formula, case, theory, Si–Cl separation for the bond created by the reaction [Å], Mayer bond index of the Si-Cl bond that the reaction creates
transition state of the gas-phase ligand exchange MoCp2Cl2 + SiH3N(CH3)2 → Mo(N(CH3)2)Cp2Cl + SiH3Cl, step 2 of the 2-step path with 2S+1 = 1, ωB97X-D3(BJ), 2.26, 0.80